Computed values

Q: What does MACE-MPA-0 (machine-learned potential) give for KMoRb2Se4 [No. 121] (remark: doubtful: the cell and its end members may not have kept one structure)?
A: The E$_{mix}$ (ref. K$_3$MoSe$_4$ and Rb$_3$MoSe$_4$, both I$\bar{4}$3m) is -0.627 meV per atom.